Task: estimate the r²SCAN+rVV10 result for tetragonal (P42/nmc) ZrO2:Ca with Ca at a cation-site fraction of 6.25% and compensating V_O at an O-site fraction of 3.12% (epitaxial constraint: polar phase (001), biaxial strain 0%, orientation of lowest energy for this phase, 1 SQS, Zr30Ca2O62) (remark: the tetragonal cell is distorted, and is tetragonal only on average).
Answer: mean BEC of Ca 2.50 e, mean BEC of Zr 5.37 e and mean BEC of O -2.68 e